Relaxed structures from a DFT study of Pd on Ir's site at the 1/2⟨110⟩ 60° dislocation in Ir (Fm-3m)

They can include metastable forms and reference structures, such as a clean host or a free molecule. Learned potentials proposed many of the starting structures, and made any amorphous part.

The defect in the dipole's cell (Ir629Pd), relaxed in PBEsol with the first 417 atoms held:
630
Lattice="41.2196 0 -0.6772 1.2199 26.5685 0.7014 0 0 8.1259" pbc="T T T"
Ir 29.19 1.041 -0.292
Ir 24.336 1.26 -0.314
Ir 30.854 3.17 -0.224
Ir 26.027 3.374 -0.24
Ir 32.51 5.323 -0.163
Ir 27.737 5.492 -0.171
Ir 22.82 5.698 -0.175
Ir 37.247 5.254 -0.142
Ir 34.148 7.5 -0.118
Ir 38.822 7.468 -0.115
Ir 29.502 7.641 -0.119
Ir 24.94 7.872 -0.109
Ir 20.484 8.04 -0.073
Ir 35.735 9.694 -0.085
Ir 40.367 9.702 -0.11
Ir 31.114 9.81 -0.072
Ir 26.536 10.019 -0.053
Ir 16.011 7.983 0.024
Ir 21.998 10.23 -0.01
Ir 32.693 11.983 -0.032
Ir 28.119 12.183 -0.007
Ir 23.564 12.403 0.025
Ir 29.71 14.351 0.036
Ir 17.475 10.246 0.074
Ir 19.005 12.484 0.07
Ir 25.146 14.57 0.064
Ir 15.953 14.682 0.139
Ir 20.551 14.695 0.09
Ir 31.289 16.51 0.081
Ir 26.728 16.74 0.107
Ir 22.118 16.889 0.12
Ir 12.946 10.178 0.213
Ir 14.444 12.432 0.158
Ir 11.351 14.57 0.23
Ir 28.342 18.902 0.157
Ir 23.715 19.074 0.159
Ir 30.177 21.048 0.21
Ir 25.382 21.24 0.206
Ir 11.497 7.925 0.259
Ir 9.859 12.287 0.304
Ir 31.897 23.159 0.285
Ir 27.056 23.379 0.269
Ir 28.732 25.497 0.338
Ir 23.893 25.694 0.313
Ir 8.376 9.992 0.387
Ir 2.274 7.549 0.544
Ir 6.922 7.704 0.468
Ir 3.773 9.811 0.503
Ir 0.762 5.301 0.563
Ir 5.506 5.436 0.586
Ir 8.803 3.365 0.669
Ir 10.305 5.602 0.677
Ir 12.145 1.304 0.775
Ir 17.028 1.386 0.948
Ir 13.699 3.519 0.879
Ir 21.9 1.357 1.022
Ir 18.641 3.585 1.041
Ir 31.609 0.943 1.074
Ir 26.766 1.15 1.052
Ir 33.252 3.097 1.143
Ir 28.447 3.265 1.122
Ir 23.597 3.489 1.104
Ir 15.245 5.711 1.092
Ir 34.88 5.274 1.2
Ir 39.614 5.263 1.228
Ir 30.131 5.398 1.186
Ir 25.317 5.599 1.183
Ir 20.22 5.746 1.175
Ir 36.484 7.469 1.239
Ir 41.159 7.496 1.235
Ir 31.819 7.558 1.235
Ir 27.206 7.746 1.238
Ir 18.258 8.008 1.315
Ir 22.705 7.995 1.259
Ir 33.421 9.737 1.276
Ir 38.051 9.682 1.26
Ir 28.818 9.905 1.289
Ir 24.265 10.141 1.319
Ir 34.992 11.925 1.309
Ir 30.401 12.073 1.334
Ir 19.733 10.259 1.379
Ir 25.842 12.299 1.363
Ir 21.284 12.469 1.398
Ir 31.987 14.239 1.375
Ir 27.432 14.466 1.405
Ir 22.851 14.649 1.43
Ir 13.752 7.978 1.495
Ir 15.216 10.219 1.49
Ir 16.726 12.467 1.462
Ir 13.652 14.636 1.533
Ir 18.251 14.704 1.465
Ir 29.015 16.632 1.451
Ir 24.428 16.827 1.468
Ir 15.171 16.891 1.512
Ir 19.802 16.921 1.481
Ir 30.62 18.785 1.506
Ir 26.037 19 1.513
Ir 16.707 19.131 1.51
Ir 21.382 19.122 1.511
Ir 13.537 21.285 1.504
Ir 18.272 21.353 1.531
Ir 15.081 23.522 1.514
Ir 11.82 25.629 1.454
Ir 12.154 12.372 1.579
Ir 27.77 21.151 1.564
Ir 23.007 21.306 1.554
Ir 29.471 23.274 1.63
Ir 24.653 23.467 1.613
Ir 19.867 23.557 1.579
Ir 16.652 25.742 1.564
Ir 21.483 25.749 1.647
Ir 9.222 7.81 1.74
Ir 10.664 10.097 1.656
Ir 31.159 25.386 1.703
Ir 26.309 25.604 1.682
Ir 6.079 9.893 1.807
Ir 3.131 5.362 1.928
Ir 4.603 7.618 1.871
Ir 1.461 9.747 1.895
Ir 7.892 5.521 1.958
Ir 9.719 1.218 2.072
Ir 11.224 3.461 2.081
Ir 14.583 1.353 2.225
Ir 19.468 1.397 2.347
Ir 16.165 3.555 2.34
Ir 12.782 5.647 2.277
Ir 29.19 1.041 2.416
Ir 24.336 1.26 2.395
Ir 21.138 3.581 2.435
Ir 30.854 3.17 2.485
Ir 26.027 3.374 2.469
Ir 32.51 5.323 2.546
Ir 27.737 5.492 2.538
Ir 17.706 5.741 2.507
Ir 22.82 5.698 2.534
Ir 37.247 5.254 2.567
Ir 34.148 7.5 2.59
Ir 38.822 7.468 2.594
Ir 29.502 7.641 2.589
Ir 24.94 7.872 2.6
Ir 20.484 8.04 2.636
Ir 35.735 9.694 2.624
Ir 40.367 9.702 2.598
Ir 31.114 9.81 2.636
Ir 16.011 7.983 2.732
Ir 26.536 10.019 2.656
Ir 21.998 10.23 2.698
Ir 32.693 11.983 2.677
Ir 28.119 12.183 2.702
Ir 23.564 12.403 2.733
Ir 29.71 14.351 2.745
Ir 17.475 10.246 2.783
Ir 19.005 12.484 2.778
Ir 25.146 14.57 2.772
Ir 15.953 14.682 2.848
Ir 20.551 14.695 2.799
Ir 31.289 16.51 2.79
Ir 26.728 16.74 2.816
Ir 17.486 16.921 2.847
Ir 22.118 16.889 2.828
Ir 12.688 23.464 2.837
Ir 12.946 10.178 2.922
Ir 14.444 12.432 2.867
Ir 11.351 14.57 2.938
Ir 12.857 16.839 2.896
Ir 28.342 18.902 2.866
Ir 14.371 19.093 2.871
Ir 19.045 19.142 2.863
Ir 23.715 19.074 2.867
Ir 30.177 21.048 2.919
Ir 25.382 21.24 2.915
Ir 15.905 21.333 2.87
Ir 20.639 21.343 2.898
Ir 17.475 23.554 2.904
Ir 14.233 25.7 2.857
Ir 11.497 7.925 2.968
Ir 9.859 12.287 3.013
Ir 31.897 23.159 2.993
Ir 27.056 23.379 2.977
Ir 22.258 23.529 2.953
Ir 28.732 25.497 3.046
Ir 23.893 25.694 3.022
Ir 19.07 25.762 2.969
Ir 8.376 9.992 3.096
Ir 6.922 7.704 3.177
Ir 3.773 9.811 3.212
Ir 0.762 5.301 3.272
Ir 5.506 5.436 3.295
Ir 2.274 7.549 3.253
Ir 8.803 3.365 3.377
Ir 10.305 5.602 3.386
Ir 12.145 1.304 3.484
Ir 13.699 3.519 3.587
Ir 17.028 1.386 3.657
Ir 21.9 1.357 3.731
Ir 18.641 3.585 3.749
Ir 31.609 0.943 3.783
Ir 26.766 1.15 3.761
Ir 28.447 3.265 3.831
Ir 23.597 3.489 3.813
Ir 15.245 5.711 3.801
Ir 33.252 3.097 3.852
Ir 34.88 5.274 3.908
Ir 39.614 5.263 3.937
Ir 30.131 5.398 3.894
Ir 25.317 5.599 3.892
Ir 20.22 5.746 3.883
Ir 36.484 7.469 3.947
Ir 41.159 7.496 3.944
Ir 31.819 7.558 3.943
Ir 27.206 7.746 3.947
Ir 18.258 8.008 4.023
Ir 22.705 7.995 3.968
Ir 33.421 9.737 3.985
Ir 38.051 9.682 3.968
Ir 28.818 9.905 3.998
Ir 24.265 10.141 4.028
Ir 34.992 11.925 4.018
Ir 30.401 12.073 4.043
Ir 19.733 10.259 4.088
Ir 25.842 12.299 4.071
Ir 21.284 12.469 4.106
Ir 31.987 14.239 4.084
Ir 27.432 14.466 4.114
Ir 22.851 14.649 4.139
Ir 13.752 7.978 4.203
Ir 15.216 10.219 4.199
Ir 16.726 12.467 4.17
Ir 13.652 14.636 4.241
Ir 18.251 14.704 4.174
Ir 29.015 16.632 4.16
Ir 24.428 16.827 4.177
Ir 15.171 16.891 4.221
Ir 19.802 16.921 4.19
Ir 30.62 18.785 4.215
Ir 26.037 19 4.222
Ir 16.707 19.132 4.218
Ir 21.382 19.122 4.219
Ir 13.537 21.285 4.213
Ir 18.272 21.353 4.239
Ir 15.081 23.522 4.222
Ir 11.82 25.629 4.163
Ir 12.154 12.372 4.288
Ir 27.77 21.151 4.273
Ir 23.007 21.306 4.263
Ir 29.471 23.274 4.339
Ir 24.653 23.467 4.322
Ir 19.867 23.557 4.287
Ir 16.652 25.742 4.273
Ir 9.222 7.81 4.449
Ir 10.664 10.097 4.365
Ir 31.159 25.386 4.411
Ir 26.309 25.604 4.39
Ir 21.483 25.749 4.355
Ir 6.079 9.893 4.516
Ir 3.131 5.362 4.637
Ir 4.603 7.618 4.579
Ir 1.461 9.747 4.604
Ir 7.892 5.521 4.667
Ir 9.719 1.218 4.78
Ir 11.224 3.461 4.79
Ir 14.583 1.353 4.933
Ir 16.165 3.555 5.048
Ir 12.782 5.647 4.985
Ir 29.19 1.041 5.125
Ir 24.336 1.26 5.103
Ir 19.468 1.397 5.056
Ir 21.138 3.581 5.144
Ir 30.854 3.17 5.194
Ir 26.027 3.374 5.178
Ir 27.737 5.492 5.246
Ir 17.706 5.741 5.216
Ir 22.82 5.698 5.243
Ir 32.51 5.323 5.254
Ir 37.247 5.254 5.275
Ir 34.148 7.5 5.299
Ir 38.822 7.468 5.302
Ir 29.502 7.641 5.298
Ir 24.94 7.872 5.308
Ir 20.484 8.04 5.344
Ir 35.735 9.694 5.333
Ir 40.367 9.702 5.307
Ir 31.114 9.81 5.345
Ir 16.011 7.983 5.441
Ir 26.536 10.019 5.365
Ir 21.998 10.23 5.407
Ir 32.693 11.983 5.385
Ir 28.119 12.183 5.411
Ir 23.564 12.403 5.442
Ir 17.475 10.246 5.492
Ir 19.005 12.484 5.487
Ir 29.71 14.351 5.454
Ir 25.146 14.57 5.481
Ir 20.551 14.695 5.508
Ir 31.289 16.51 5.499
Ir 26.728 16.74 5.525
Ir 22.118 16.889 5.537
Ir 12.688 23.464 5.546
Ir 12.946 10.178 5.63
Ir 14.444 12.432 5.576
Ir 11.351 14.57 5.647
Ir 15.953 14.682 5.556
Ir 12.857 16.839 5.605
Ir 17.486 16.921 5.556
Ir 28.342 18.902 5.574
Ir 14.371 19.093 5.58
Ir 19.045 19.142 5.572
Ir 23.715 19.074 5.576
Ir 30.177 21.048 5.628
Ir 25.382 21.24 5.623
Ir 15.905 21.333 5.579
Ir 20.639 21.343 5.607
Ir 17.475 23.554 5.613
Ir 14.233 25.7 5.565
Ir 11.497 7.925 5.676
Ir 9.859 12.287 5.722
Ir 31.897 23.159 5.702
Ir 27.056 23.379 5.686
Ir 22.258 23.529 5.662
Ir 23.893 25.694 5.73
Ir 19.07 25.762 5.678
Ir 8.376 9.992 5.804
Ir 28.732 25.497 5.755
Ir 6.922 7.704 5.885
Ir 3.773 9.811 5.921
Ir 0.762 5.301 5.981
Ir 5.506 5.436 6.003
Ir 2.274 7.549 5.961
Ir 8.803 3.365 6.086
Ir 10.305 5.602 6.094
Ir 12.145 1.304 6.192
Ir 13.699 3.519 6.296
Ir 17.028 1.386 6.366
Ir 21.9 1.357 6.439
Ir 31.609 0.943 6.492
Ir 26.766 1.15 6.47
Ir 28.447 3.265 6.539
Ir 23.597 3.489 6.521
Ir 18.641 3.585 6.458
Ir 15.245 5.711 6.509
Ir 33.252 3.097 6.561
Ir 34.88 5.274 6.617
Ir 39.614 5.263 6.645
Ir 30.131 5.398 6.603
Ir 25.317 5.599 6.6
Ir 20.22 5.746 6.592
Ir 36.484 7.469 6.656
Ir 41.159 7.496 6.652
Ir 31.819 7.558 6.652
Ir 27.206 7.746 6.655
Ir 18.258 8.008 6.732
Ir 22.705 7.995 6.677
Ir 33.421 9.737 6.694
Ir 38.051 9.682 6.677
Ir 28.818 9.905 6.707
Ir 24.265 10.141 6.737
Ir 34.992 11.925 6.726
Ir 19.733 10.259 6.796
Ir 30.401 12.073 6.752
Ir 25.842 12.299 6.78
Ir 21.284 12.469 6.815
Ir 31.987 14.239 6.792
Ir 27.432 14.466 6.823
Ir 22.851 14.649 6.848
Ir 13.752 7.978 6.912
Ir 15.216 10.219 6.908
Ir 16.726 12.467 6.879
Ir 18.251 14.704 6.882
Ir 29.015 16.632 6.869
Ir 24.428 16.827 6.886
Ir 15.171 16.891 6.929
Ir 19.802 16.921 6.899
Ir 30.62 18.785 6.923
Ir 26.037 19 6.931
Ir 16.707 19.132 6.927
Ir 21.382 19.122 6.928
Ir 13.537 21.285 6.922
Ir 18.272 21.353 6.948
Ir 15.081 23.522 6.931
Ir 11.82 25.629 6.871
Ir 12.154 12.372 6.997
Ir 13.652 14.636 6.95
Ir 27.77 21.151 6.981
Ir 23.007 21.306 6.971
Ir 29.471 23.274 7.048
Ir 24.653 23.467 7.03
Ir 19.867 23.557 6.996
Ir 16.652 25.742 6.982
Ir 10.664 10.097 7.074
Ir 31.159 25.386 7.12
Ir 26.309 25.604 7.099
Ir 21.483 25.749 7.064
Ir 9.222 7.81 7.158
Ir 6.079 9.893 7.224
Ir 3.131 5.362 7.346
Ir 4.603 7.618 7.288
Ir 1.461 9.747 7.313
Ir 7.892 5.521 7.376
Ir 9.719 1.218 7.489
Ir 11.224 3.461 7.498
Ir 14.583 1.353 7.642
Ir 12.782 5.647 7.694
Ir 19.468 1.397 7.765
Ir 16.165 3.555 7.757
Ir 21.138 3.581 7.852
Ir 17.706 5.741 7.925
Ir 12.857 16.839 8.313
Ir 17.486 16.921 8.265
Ir 14.371 19.093 8.289
Ir 19.045 19.142 8.28
Ir 15.905 21.333 8.287
Ir 20.639 21.343 8.316
Ir 12.688 23.464 8.254
Ir 17.475 23.554 8.321
Ir 14.233 25.7 8.274
Ir 22.258 23.529 8.371
Ir 19.07 25.762 8.387
Ir 34.018 0.875 -0.263
Ir 38.845 0.856 -0.196
Ir 35.642 3.058 -0.195
Ir 40.431 3.063 -0.126
Ir 37.291 11.9 -0.065
Ir 38.825 14.133 -0.057
Ir 40.338 16.375 -0.081
Ir 41.8 18.602 -0.072
Ir 34.265 14.157 0.002
Ir 35.821 16.352 0.026
Ir 37.306 18.579 0.086
Ir 32.864 18.651 0.138
Ir 35.198 20.874 0.211
Ir 40.189 20.875 0.232
Ir 36.816 23.018 0.332
Ir 5.27 12.091 0.445
Ir 6.76 14.386 0.358
Ir 3.663 16.479 0.439
Ir 41.733 23.081 0.437
Ir 38.453 25.216 0.416
Ir 33.592 25.282 0.363
Ir 2.173 14.213 0.509
Ir 2.462 0.944 0.616
Ir 3.995 3.188 0.611
Ir 0.671 11.951 0.551
Ir 7.293 1.124 0.682
Ir 36.428 0.85 1.115
Ir 38.034 3.05 1.185
Ir 41.104 14.157 1.249
Ir 39.59 11.913 1.264
Ir 36.546 14.122 1.332
Ir 38.082 16.352 1.334
Ir 2.132 25.255 1.296
Ir 33.556 16.403 1.412
Ir 39.546 18.616 1.388
Ir 5.495 23.213 1.419
Ir 6.996 25.457 1.395
Ir 35.086 18.573 1.472
Ir 12.037 19.034 1.534
Ir 4.051 20.96 1.474
Ir 8.802 21.143 1.496
Ir 10.295 23.389 1.465
Ir 9.054 14.485 1.645
Ir 10.546 16.769 1.583
Ir 7.396 18.871 1.619
Ir 32.63 20.939 1.566
Ir 37.757 20.859 1.576
Ir 7.565 12.187 1.733
Ir 5.95 16.582 1.702
Ir 39.299 23.042 1.723
Ir 34.335 23.052 1.656
Ir 36.022 25.222 1.74
Ir 4.466 14.291 1.788
Ir 2.825 18.666 1.824
Ir 40.9 25.238 1.826
Ir 0.053 0.875 1.917
Ir 1.601 3.116 1.939
Ir 2.972 12.012 1.857
Ir 1.384 16.405 1.883
Ir 4.874 1.03 2.006
Ir 6.398 3.274 1.993
Ir 34.018 0.875 2.446
Ir 1.467 20.948 2.386
Ir 38.851 0.847 2.512
Ir 35.643 3.057 2.514
Ir 40.43 3.063 2.582
Ir 37.292 11.902 2.644
Ir 40.339 16.377 2.63
Ir 41.807 18.637 2.629
Ir 38.824 14.131 2.652
Ir 34.265 14.157 2.711
Ir 35.822 16.351 2.734
Ir 3.066 23.087 2.72
Ir 4.559 25.35 2.713
Ir 37.309 18.576 2.792
Ir 32.864 18.651 2.847
Ir 7.895 23.306 2.796
Ir 9.41 25.546 2.779
Ir 9.711 18.961 2.92
Ir 35.235 20.876 2.92
Ir 40.227 20.878 2.945
Ir 6.427 21.057 2.851
Ir 11.175 21.22 2.856
Ir 8.242 16.682 2.99
Ir 36.826 23.027 3.041
Ir 6.76 14.384 3.067
Ir 3.663 16.483 3.143
Ir 5.096 18.77 3.051
Ir 41.759 23.071 3.143
Ir 38.455 25.221 3.123
Ir 33.591 25.283 3.071
Ir 5.27 12.089 3.153
Ir 2.172 14.213 3.219
Ir 2.462 0.943 3.324
Ir 3.995 3.189 3.32
Ir 0.671 11.952 3.26
Ir 7.292 1.123 3.391
Ir 36.429 0.849 3.824
Ir 38.034 3.049 3.893
Ir 39.59 11.913 3.972
Ir 36.545 14.122 4.041
Ir 41.103 14.157 3.959
Ir 38.082 16.353 4.043
Ir 2.137 25.258 4.007
Ir 33.556 16.403 4.121
Ir 39.547 18.618 4.094
Ir 5.488 23.212 4.125
Ir 6.992 25.455 4.103
Ir 35.086 18.574 4.18
Ir 12.037 19.035 4.243
Ir 4.026 20.96 4.176
Ir 8.798 21.143 4.204
Ir 10.297 23.389 4.173
Ir 10.546 16.769 4.291
Ir 7.397 18.87 4.326
Ir 32.63 20.939 4.272
Ir 37.741 20.86 4.279
Ir 7.565 12.188 4.442
Ir 9.054 14.485 4.353
Ir 5.95 16.58 4.409
Ir 39.292 23.045 4.426
Ir 34.335 23.054 4.361
Ir 36.023 25.221 4.449
Ir 4.466 14.292 4.497
Ir 2.827 18.65 4.546
Ir 40.897 25.239 4.539
Ir 0.052 0.875 4.625
Ir 1.601 3.115 4.648
Ir 2.973 12.011 4.565
Ir 1.382 16.409 4.587
Ir 4.872 1.029 4.713
Ir 6.397 3.273 4.702
Ir 1.441 20.925 5.063
Ir 34.018 0.875 5.154
Ir 38.844 0.857 5.219
Ir 35.642 3.058 5.223
Ir 40.431 3.063 5.29
Ir 40.339 16.375 5.337
Ir 37.292 11.901 5.352
Ir 38.823 14.131 5.361
Ir 34.265 14.157 5.419
Ir 35.822 16.352 5.443
Ir 41.798 18.636 5.353
Ir 3.045 23.068 5.446
Ir 4.552 25.345 5.421
Ir 37.307 18.578 5.501
Ir 7.897 23.306 5.503
Ir 9.41 25.546 5.487
Ir 32.864 18.651 5.556
Ir 9.711 18.96 5.629
Ir 35.2 20.876 5.632
Ir 40.171 20.877 5.646
Ir 6.423 21.057 5.557
Ir 11.173 21.22 5.564
Ir 8.243 16.682 5.699
Ir 6.76 14.386 5.775
Ir 5.101 18.765 5.757
Ir 36.817 23.019 5.75
Ir 41.729 23.08 5.838
Ir 38.452 25.216 5.834
Ir 33.591 25.283 5.779
Ir 5.27 12.092 5.862
Ir 2.172 14.211 5.928
Ir 3.664 16.478 5.852
Ir 2.461 0.942 6.032
Ir 3.995 3.189 6.029
Ir 0.671 11.952 5.968
Ir 7.292 1.123 6.1
Ir 36.43 0.848 6.532
Ir 38.035 3.048 6.602
Ir 39.59 11.913 6.681
Ir 36.545 14.122 6.75
Ir 41.104 14.157 6.666
Ir 2.134 25.25 6.718
Ir 33.556 16.403 6.829
Ir 38.081 16.353 6.751
Ir 39.546 18.624 6.808
Ir 5.494 23.215 6.832
Ir 6.996 25.457 6.811
Ir 35.087 18.573 6.889
Ir 4.074 20.952 6.889
Ir 8.802 21.143 6.911
Ir 10.296 23.389 6.881
Ir 10.546 16.769 7
Ir 7.397 18.871 7.036
Ir 12.037 19.035 6.952
Ir 32.64 20.942 6.982
Ir 37.758 20.86 6.992
Ir 9.054 14.485 7.062
Ir 5.95 16.582 7.121
Ir 39.318 23.043 7.14
Ir 34.338 23.056 7.072
Ir 7.565 12.188 7.151
Ir 4.467 14.29 7.205
Ir 2.843 18.631 7.232
Ir 36.021 25.222 7.158
Ir 40.903 25.241 7.246
Ir 0.05 0.874 7.333
Ir 2.972 12.012 7.274
Ir 1.382 16.414 7.297
Ir 4.87 1.027 7.422
Ir 1.601 3.115 7.356
Ir 6.399 3.275 7.41
Pd 1.493 20.93 7.8
Ir 3.098 23.104 8.146
Ir 4.561 25.351 8.13
Ir 7.897 23.306 8.212
Ir 9.411 25.547 8.196
Ir 9.711 18.961 8.338
Ir 6.432 21.057 8.27
Ir 11.172 21.22 8.273
Ir 8.243 16.682 8.407
Ir 5.096 18.776 8.468
